formula, symmetry, method, result
In3Ti2Cl9, "Cmc2_1, orthorhombic", r²SCAN+U+rVV10, shortest Ti–Cl distance 2.34 Å; shortest In–Cl distance 2.95 Å
YNi4Pt, "Cmmm, orthorhombic", r2SCAN meta-GGA, nearest-neighbour Ni–Ni distance 2.39 Å; shortest Ni–Pt distance 2.54 Å; shortest Y–Ni distance 2.84 Å
HfZrMoCu, F-43m, r2SCAN meta-GGA, shortest Hf–Cu distance 2.84 Å; shortest Zr–Mo distance 2.84 Å
Fe2(HPO3)F2, Pnma, r²SCAN+U, shortest H–P distance 1.39 Å; shortest P–O distance 1.53 Å; shortest Fe–F distance 2.05 Å
CsKNaBi, "P-3m1, trigonal", r²SCAN+rVV10, shortest Na–Bi distance 3.33 Å; shortest K–Bi distance 3.70 Å; shortest Cs–K distance 3.88 Å
BaLa2In6, "P6/mmm, hexagonal", r2SCAN meta-GGA, nearest-neighbour In–In distance 2.83 Å; shortest La–In distance 3.53 Å; shortest Ba–In distance 3.58 Å
Ba2NAt, R-3m, r²SCAN+rVV10, shortest Ba–N distance 2.82 Å; shortest Ba–At distance 3.70 Å
Sc4Ni3Ga, "R-3m, rhombohedral", r2SCAN meta-GGA, shortest Sc–Ni distance 2.66 Å; shortest Sc–Ga distance 2.81 Å